Compound, Symmetry, Case, Functional, Remark, Na 1s binding energy minus that of interstitial sodium in charge state +1 [eV]
α-quartz SiO2, P3221, "Mg on Si's site next to interstitial Na, charge -1, atom: Na with 7 O at 2.14 to 2.74 Å and 1 Mg at 2.63 Å, part of the defect", HSE06 ΔSCF on r²SCAN geometries, "such values missed their lab check, which had only other elements", -2.58